| crystal | space group | case | method | result |
|---|---|---|---|---|
| TaNbSi | Fmmm | (110) surface, 8.8 Å film | r²SCAN | specific surface energy 2.55 J m⁻² |
| AgCu3Zn4 intermetallic | No. 123 | Cd substitutional on Cu (site 3 of 3), substituted fraction x = 1/12 | PBEsol | energy of substitution 0.78 eV |
| MgZnGa6 intermetallic | No. 123 | neutral Mg vacancy, cell size N_atoms = 32 | PBEsol | D(E) averaged from about 0.4 eV below to about 0.4 eV above EF 0.369 states/eV per atom |
| Cu2ZnGeSTe3 | Cm | Au substituting for Zn, 1 in 4 | PBEsol | D(E) averaged from about 0.4 eV below to about 0.4 eV above EF 0.249 states/eV per atom |